Simulation summary

crystal & symmetry & system & functional & remark & result \\
\hline
GeSb$_2$Se$_2$Te$_2$ & R3m & - & rev-vdW-DF2 & doubtful & calculated smallest direct gap 0.217 eV \\
GaS & R3m & freestanding sheet, number of layers: 4 & MS2 & - & conduction band minimum below the vacuum level 3.95 eV \\